| compound | symmetry | case | method | remark | energy of substitution [eV] |
|---|---|---|---|---|---|
| Mo<sub>2</sub>SSe<sub>2</sub>Te<sub>5</sub>W<sub>2</sub> | Cm | arsenic replacing tellurium (AsTe) (site 4 of 5), 1/10 substitution | DFT-r2SCAN | doubtful: it includes the strain energy of another functional's geometry | 0.60 |
| AlGa<sub>2</sub>N<sub>3</sub> | I-4m2 | tin replacing aluminum (SnAl), 1/5 substitution | DFT-PBEsol | - | 4.73 |
| BiRuO3 | R3c | Sn substituting for Bi, 1 in 6 | PET-MAD-S 1.6 (machine-learned potential) | - | -0.29 |
| Al<sub>2</sub>GaInO<sub>6</sub> | R3 | magnesium replacing indium (MgIn), 1/4 substitution | DFT-PBE | - | -0.80 |